Calculated properties

crystal; space group; system; theory; remark; result
zinc-blende InP; F-43m; Mg on In's site; r2SCAN+rVV10 with HSE06 band edges; this method missed its lab check; "maximum stable charge state, q_max 0.00 e; minimum stable charge state -1 e"
amorphous In-Zn oxide (In:Zn = 1:3); -; "O atom (bonded to 1 In and 3 Zn; 3.01 Å from the defect) at an O vacancy (charge 0; the missing O was bonded to 2 In and 2 Zn; nearest metals In at 1.7 Å, Zn at 2.3 Å, In at 2.5 Å, Zn at 2.6 Å and Zn at 3.1 Å)"; r2SCAN; "such values missed their lab check; a learned potential made the glass; it may ionize in a larger cell; includes a lasting rearrangement of the glass"; "C_Q(¹⁷O) 2.64 MHz; electric field gradient asymmetry parameter 0.71"
reaction IrF(CO)(g) + e⁻ → Ir(CO)⁻(g) + F(g); -; -; CCSD(T)//ωB97X-D3(BJ); "not checked against measurements; includes a large, rough spin-orbit shift"; 0 K thermochemical threshold energy 2.65 eV
amorphous InGaZnO_x (In/Ga/Zn molar ratio 4/2/3); -; "In atom (bonded to 5 O; 3.18 Å from the defect) at interstitial H (charge -1; as H on metal; nearest metals Zn at 1.7 Å, Zn at 1.8 Å, In at 2.4 Å, In at 3.2 Å and Ga at 3.2 Å)"; HSE06 on r2SCAN geometries; "such values missed their lab check, which had only other elements; a learned potential made the glass; usually not the lowest form at this charge; includes a lasting rearrangement of the glass"; ¹¹⁵In quadrupolar coupling constant C_Q 166 MHz
dissociative electron attachment to gas-phase HfH2F2 yielding H⁻ and HfHF2; -; -; CCSD(T)//ωB97X-D3(BJ); not checked against measurements; 0 K thermochemical threshold energy 2.71 eV
Sr-doped polar orthorhombic ZrO2 (Pca2₁) with Sr on 3.12% of cation sites and charge-compensating vacancies on 1.56% of O sites; -; film orientation (001), biaxial strain +1%, alloy model: one Zr31SrO63 SQS, domain state: single, tensor axes: 1 = long axis, 3 = P direction from the fluorite reference; r2SCAN; not checked against measurements; "stiffness tensor element c11 281 GPa; stiffness tensor element c22 352 GPa; stiffness tensor element c33 348 GPa; stiffness tensor element c23 111 GPa; stiffness tensor element c13 82 GPa; stiffness tensor element c12 97 GPa"
gas-phase reaction Al(MeCp)(CH3)2 → Al(CH3)2 + MeCp; -; -; ωB97M-V//PBE0-D3(BJ); not checked against measurements; reaction enthalpy ΔrH at T = 298 K 339.0 kJ mol⁻¹
amorphous InGaZnO_x (In/Ga/Zn molar ratio 1/3/6); -; "Zn atom (bonded to 3 O and 1 H; to 4 O without the defect; 1.65 Å from the defect) at interstitial H (charge -1; as H on metal; nearest metals Zn at 1.6 Å, Zn at 1.6 Å, In at 2.7 Å, Zn at 3.1 Å and Zn at 3.2 Å)"; r2SCAN; "not checked against measurements; a learned potential made the glass; usually not the lowest form at this charge; includes a lasting rearrangement of the glass; without the cell's charged background, about 0.2 eV higher per unit of positive charge; with the core hole its sign may differ"; "Zn 1s binding energy shift in the initial-state approximation, relative to the Zn mean in the pristine film 0.27 eV; Zn 1s binding energy shift in the initial-state approximation, relative to the same atom without the defect 0.14 eV"
Pt2Al3; P-3m1; antisite disorder, long-range order parameter 0.75, where 1 is ordered and 0 random; PBEsol; -; "smallest nearest-neighbour separation between platinum atoms 2.62 Å; shortest Pt–Al distance 2.35 Å; smallest nearest-neighbour separation between aluminum atoms 2.56 Å"
aqueous-phase [Mn(HO2)(H2O)5]2+; -; "octahedral, quintet, ligand bound by 1 O, protonated at O; ligand, in any protonation state: peroxide"; B3LYP-D4/C-PCM with no outer waters; spin-contaminated; "Mn–ligand bond length (O donor) 1.846 Å; min. Mn–water bond length 2.042 Å; maximum Mn–O(water) bond length 2.146 Å"
a-InGaZnO4 (cooling rate 3 K/ps); -; "Zn atom (bonded to 4 O; 2.94 Å from the defect) at interstitial H (charge -1; as a hydroxyl; nearest metals Ga at 2.4 Å, Zn at 2.5 Å, Zn at 2.9 Å, Zn at 2.9 Å and Ga at 3.1 Å)"; r2SCAN; "such values missed their lab check; a learned potential made the glass; metals trap two of the electrons, and in HSE06 such forms are almost never as stable as charge +1"; "C_Q (e²qQ/h) of ⁶⁷Zn 36.0 MHz; electric field gradient asymmetry parameter 0.62"
bare Cu(111); -; "reaction [C2H3O2]* + Hf(NEtMe)4 → NEtMe* + [C2H3O2]Hf(NEtMe)3* (Hf(NEtMe)4 = tetrakis(ethylmethylamido)hafnium) at a full inhibitor layer of acetic acid (bound by AcOH → C2H3O2* + ½ H2; 6.7 per nm²), less one molecule per cell,, 1.48 nm² cell, gas at 10 Pa"; transition-state theory on rev-vdW-DF2//r2SCAN+rVV10; "not checked against measurements; an unconfirmed saddle; with estimated vibrations"; log10(k/s⁻¹) from the adsorbed state at 250 °C -4.4
gas-phase protolysis Ru(EtCp)2 + N2H4 → Ru(NH2NH)(EtCp) + EtCpH; -; EtCpH: 1-ethylcyclopentadiene; transition-state theory with Eckart tunneling on ωB97M-V//ωB97X-D3(BJ); "this method missed its lab check on rates; part of the path wasn't followed, so the barrier may be higher"; "log₁₀ of the rate coefficient in cm³ molecule⁻¹ s⁻¹ at 100 °C in the high-pressure limit -43.6; log₁₀ of the rate coefficient in cm³ molecule⁻¹ s⁻¹ at 200 °C in the high-pressure limit -37.5; log₁₀ of the rate coefficient in cm³ molecule⁻¹ s⁻¹ at 300 °C in the high-pressure limit -33.6; log₁₀ of the rate coefficient in cm³ molecule⁻¹ s⁻¹ at 400 °C in the high-pressure limit -30.7"
interstitial Cl in non-crystalline In-Zn oxide of metal ratio In:Zn = 5:1; -; site where the -1 charge state is a chloride anion, Cl coordinated to three In atoms at 2.56, 2.76 and 2.94 Å, EF at the conduction band edge, with respect to 1/2 Cl2; r2SCAN; "a learned potential made the glass; not checked against measurements; one site in one model"; formation energy at charge -1 -0.63 eV
gas-phase reaction MoO2Br2 + HOSiH2OSiH2OH → MoO(OSiH2OSiH2OH)(OH)Br2; -; "path: proton relay through the neighboring OH; second reactant: a molecular model of a pair of neighbouring silanols; surface modeled: silica"; ωB97M-V//ωB97X-D3(BJ); -; "κ_Eckart (highest TS, 100 °C) 1.1; κ_Eckart (highest TS, 200 °C) 1.1; κ_Eckart (highest TS, 300 °C) 1; κ_Eckart (highest TS, 400 °C) 1"
HfZrO4; Pc, no. 7; Ti_Hf center, polar orthorhombic, layer-by-layer Hf/Zr ordering on (001), defect charge +1, total spin 1/2, defect point group ≈ C1; r2SCAN on HSE06 geometries; a lower, rearranged state exists; "combined contribution of all hafnium atoms to the net spin magnetisation -0.01 electrons; combined contribution of all oxygen atoms to the net spin magnetisation 1.06 electrons; combined contribution of all titanium atoms to the net spin magnetisation -0.03 electrons; combined contribution of all zirconium atoms to the net spin magnetisation -0.01 electrons"